{"formula": "Pt₃Hf₂(001) slab", "sg": "I4/mmm, No. 139", "case": "21.8 Å film", "xc": "r²SCAN+D3(BJ)", "density of states within about 0.2 eV of the Fermi level [states/eV per atom]": 0.610}
{"formula": "Ga₉Cu₂Y₃", "sg": "C2/m, No. 12", "case": "Cd_{Ga} center (6-fold site), 1 in 18", "xc": "r2SCAN", "substitution energy [eV]": 0.35}
{"formula": "Sn₃Cr₂Si", "sg": "C2, No. 5", "xc": "PBEsol", "remark": "not the ground state", "energy of formation [eV/atom]": 0.34}
{"formula": "Cu₃Co₁₁", "sg": "P6̄m2, No. 187", "case": "Au_{Cu} center (site 1 of 2), 11.1% Au", "xc": "r2SCAN", "lattice constant a [Å]": 2.487, "lattice constant c [Å]": 28.85, "mean distance from the doped site to its 12 nearest neighbours [Å]": 2.573, "change in volume per atom [%]": 1.569}
{"formula": "Sn₂V(0001) slab", "sg": "P6₂22, No. 180", "case": "7.3 Å film", "xc": "PBEsol+DMFT", "calculated band gap [eV]": 0.00}
{"formula": "Ir₂Ti₂Ca(100) slab", "sg": "I4/mmm, No. 139", "case": "6.3 Å film", "xc": "r2SCAN", "calculated band gap [eV]": 0.00}
{"formula": "CuLiNaF₆", "sg": "P312, No. 149", "xc": "HSE06", "remark": "doubtful: it includes the strain energy of another functional's geometry", "energy of formation [eV/atom]": -1.88}
{"formula": "Zr5Pb3P", "sg": "P63/mcm", "case": "neutral Zr vacancy (8-fold site), 36-atom cell, from the pure elements", "xc": "HSE06", "remark": "doubtful: it includes the strain energy of another functional's geometry", "defect formation energy [eV]": 2.16}
{"formula": "TiHf₂Ge₂", "sg": "C2/m, No. 12", "xc": "rev-vdW-DF2", "calculated band gap [eV]": 0.00}
{"formula": "Mo₂V₅Ti", "sg": "I4/mmm, No. 139", "xc": "r2SCAN", "density of states within about 0.4 eV of the Fermi level [states/eV per atom]": 1.389}
{"formula": "YbAg2Si2", "sg": "I4/mmm", "xc": "HSE06", "calculated band gap [eV]": 0.00}
{"formula": "Mo₄S₂Se₃Te₃", "sg": "P1, No. 1", "case": "Bi_{Te} center (site 2 of 3), 1 in 6", "xc": "r²SCAN+D3(BJ)", "calculated widest gap near the Fermi level [eV]": 0.392, "calculated gap between filled and empty levels [eV]": 0.000}
{"formula": "FeV₃Hf₂(101̄0) slab", "sg": "P6₃/mmc, No. 194", "case": "4.4 Å film", "xc": "HSEsol", "density of states within about 0.2 eV of the Fermi level [states/eV per atom]": 0.684}
{"formula": "Mg₃BN₃(110) slab", "sg": "P4/mmm, No. 123", "case": "4.4 Å film", "xc": "SCAN+rVV10", "ionization energy [eV]": 4.38}
{"formula": "Pt₅IrMo₂", "sg": "Amm2, No. 38", "xc": "MACE-MPA-0 (machine-learned potential)", "transverse speed of sound in a polycrystal [km/s]": 2.514, "elastic Debye temperature [K]": 339.1}
{"formula": "CoRuLaB₂", "sg": "I4̄m2, No. 119", "case": "neutral Co_{Ru} center, 25-atom cell", "xc": "r2SCAN", "density of states within about 0.4 eV of the Fermi level [states/eV per atom]": 0.386}